Calculated properties

r²SCAN gives an O atom (bonded to 2 Ga; to 1 In and 3 Ga without the defect; 2.39 Å from the defect) at an O vacancy (charge 0; the missing O was bonded to 2 In and 2 Ga; nearest metals Ga at 1.7 Å, In at 1.8 Å, In at 2.4 Å, Ga at 2.5 Å and In at 3.3 Å) in InGaZnO₄ (amorphous, low density, 5.53 g/cm³) (remark: such values missed their lab check; a learned potential made the glass) a ¹⁷O C_Q of 4.01 MHz and an asymmetry parameter of the nuclear quadrupole interaction of 0.82.